Calculated properties

At the HSE06 ΔSCF on r²SCAN+rVV10 geometries level, a Nb atom (bonded to 4 N) of gaseous (tert-butylimido)tris(diethylamido)niobium (Nb(NtBu)(NEt2)3) (isolated molecule) (remark: its lab check passed, but lacked some of these elements; its calibration, in a metal, may not carry over; less sure for a transition metal in a compound) shows a binding energy Eb of the niobium 3d5/2 level with respect to the vacuum level on a scale anchored to one measured peak of 209.61 eV.

At the r²SCAN ΔSCF on r²SCAN+rVV10 geometries level, a Nb atom (bonded to 5 Cl, and to 3 Rh of the surface) of intact adsorbed NbCl5 on uncovered (111) face of rhodium (coverage 1.01 × 10¹⁴ cm⁻²) (remark: its lab check passed, but had no case like this; its calibration, in a metal, may not carry over; at best metastable, as a reacted form is lower; less sure for a transition metal in a compound) shows an EB(Nb 3d5/2) (EF = 0, calibrated to one experimental line) of 204.62 eV.

According to r²SCAN ΔSCF on r²SCAN+rVV10 geometries, a Nb atom (in Cl3Nb; bonded to 3 Cl, and to 2 Ru and 2 Al of the surface) of reacted NbCl5 (split into Cl3Nb (on Al and Ru) and 2 × Cl (on Al and Ru)) on bare RuAl(110) (coverage 1.00 per nm²) (remark: its lab check passed, but had no case like this; its calibration, in a metal, may not carry over; other products may be lower; less sure for a transition metal in a compound) has an EB(Nb 3d5/2) (EF = 0, calibrated to one experimental line) of 204.53 eV.